{"compound": "Ga₃Al₄P₇", "space_group": "R3m", "system": "ordering with R3m symmetry, 14% of pairs unlike", "method": "PBEsol", "energy relative to the R3m order with 43% unlike pairs [meV/atom]": -1.674}